Calculated properties

Ca5CuAg4 [P4/mmm] was studied in DFT-r2SCAN, where its wavelength (dip in reflectance) equals 720 nm and its reflectance (dip in reflectance) equals 59 %.

Within DFT-r2SCAN, intermetallic ScHf2Al6 [P6/mmm] is found to have a wavelength (dip in reflectance) of 550 nm and a reflectance (dip in reflectance) of 47 %.

Within DFT-r2SCAN, intermetallic YScAgIn [F-43m] is found to have a wavelength (dip in reflectance) of 440 nm and a reflectance (dip in reflectance) of 39 %.

Within DFT-r2SCAN, LaYPdCu [F-43m] is found to have a wavelength (dip in reflectance) of 460 nm and a reflectance (dip in reflectance) of 35 %.

Within DFT-r2SCAN, BaRhPd2Ga4 [R-3m] is found to have a wavelength (dip in reflectance) of 440 nm and a reflectance (dip in reflectance) of 32 %.

antiperovskite Sc3AlC [Pm-3m] was studied in DFT-r2SCAN, where its wavelength (dip in reflectance) equals 690 nm and its reflectance (dip in reflectance) equals 39 %.

Within DFT-r2SCAN, intermetallic ScPd9Ga2 [P4/mmm] is found to have a wavelength (dip in reflectance) of 650 nm and a reflectance (dip in reflectance) of 55 %.

Within r2SCAN+rVV10, Sr2GaSbP [P21/m] is found to have a wavelength (dip in reflectance) of 580 nm and a reflectance (dip in reflectance) of 28 %.

Hf3ZrBN3 [Pm-3m] was studied in DFT-r2SCAN, where its wavelength (dip in reflectance) equals 700 nm and its reflectance (dip in reflectance) equals 49 %.

intermetallic In5Bi [C2/m] was studied in DFT-r2SCAN, where its wavelength (dip in reflectance) equals 740 nm and its reflectance (dip in reflectance) equals 80 %.

Within DFT-r2SCAN, intermetallic Y4Rh3In [P4/mmm] is found to have a wavelength (dip in reflectance) of 530 nm and a reflectance (dip in reflectance) of 36 %.

Within DFT-r2SCAN, Ta2Co3Si [P63/mmc] is found to have a wavelength (dip in reflectance) of 530 nm and a reflectance (dip in reflectance) of 52 %.

Sr2LaAu6 [P6/mmm] was studied in DFT-r2SCAN, where its wavelength (dip in reflectance) equals 420 nm and its reflectance (dip in reflectance) equals 29 %.

Within DFT-r2SCAN, FeCo6Zn [P-6m2] is found to have a wavelength (dip in reflectance) of 620 nm and a reflectance (dip in reflectance) of 62 %.

Ti4Ir3Pd [Pmma] was studied in DFT-r2SCAN, where its wavelength (dip in reflectance) equals 440 nm and its reflectance (dip in reflectance) equals 49 %.

Within DFT-r2SCAN, intermetallic V2ReRu [P4/mmm] is found to have a wavelength (dip in reflectance) of 560 nm and a reflectance (dip in reflectance) of 59 %.